[GFN1-xTB (tight binding)] ZrSi4C5 in I-4, #82 (remark: doubtful): CBM effective mass = 3.67 m₀
[DFT-PBE] Zr2N2O in I4/mmm, #139 (remark: doubtful): CBM effective mass = 0.34 m₀
[DFT-PBE] ScLuAl2O6 in P-3m1, #164: CBM effective mass = 0.42 m₀
[mBJ] ordered Hf0.75Zr0.25O2 in P1, #1: CBM effective mass = 1.86 m₀
[DFT (LDA)] CsBa2PI2 in P-6m2, #187: CBM effective mass = 0.38 m₀
[DFT-r2SCAN] RbKNb2O6 in P4/mmm, #123, +1.6% axial strain in the [001] direction: CBM effective mass = 0.42 m₀
[DFT-PBE] SrIn2P2 in P6_3/mmc, #194: CBM effective mass = 0.07 m₀
[DFT-PBE] alpha-LiAlO2 in R-3m, +1.5% biaxial strain in the (0001) plane, other dimensions held: CBM effective mass = 0.50 m₀
[revPBE+D3] Mg2SnGeO6 in R3, #146, +1% axial strain in the [11-20] direction: CBM effective mass = 0.30 m₀
[DFT-PBE] Y4PO4Cl in C2/m, #12: CBM effective mass = 0.46 m₀
[DFT-PBE] Bi2VAsO8 in I-4, -0.8% biaxial strain in the (110) plane (remark: doubtful): CBM effective mass = 2.33 m₀
[PW91] OsSbSe in P21/c, +1.6% biaxial strain in the (001) plane (remark: doubtful): CBM effective mass = 0.61 m₀
[DFT-PBEsol] Ba2PbGeF12 in C2/m, -4.5% uniaxial strain along [010]: CBM effective mass = 1.21 m₀
[DFT-r2SCAN] La2ScAlS6 in P4/mmm, #123: CBM effective mass = 0.47 m₀
[DFT-PBE] GaN, sheet: CBM effective mass = 0.24 m₀
[GFN1-xTB (tight binding)] WSeS in P-3m1, +2.4% uniaxial strain along [1-100], other dimensions held: CBM effective mass = 0.55 m₀
[DFT-PBE] KLiBi2O6 in R32, #155, lattice fixed to that of KLiNb2O6: CBM effective mass = 0.68 m₀
[DFT-r2SCAN] ordered Zr0.5Hf0.5O2 in P2_1, #4, lattice fixed to that of ZrTiO4: CBM effective mass = 1.58 m₀
[BLYP] β-Ge3N4 in P63/m: CBM effective mass = 0.24 m₀
[WC] yttrium monoaluminate in R32, #155: CBM effective mass = 0.48 m₀
[r²SCAN+D4] low-temperature trilithium arsenate, biaxial ε∥ = +1.5%, (001) plane: CBM effective mass = 0.59 m₀
[r²SCAN+rVV10] Sr2HfSnO6 in Fm-3m, #225: CBM effective mass = 0.36 m₀
[RPBE] Pb2BiNbO6 in Amm2, #38, biaxial ε∥ = -2%, (010) plane (remark: doubtful: it relaxed to a cell whose proportions differ from the given one's by over 8%): CBM effective mass = 0.51 m₀
[DFT (LDA)] carborundum in P6_3/mmc, #194: CBM effective mass = 0.16 m₀; vs measured: SiC (alpha, wurtzite, P63mc): electron mass = 0.6 m_e (300 K)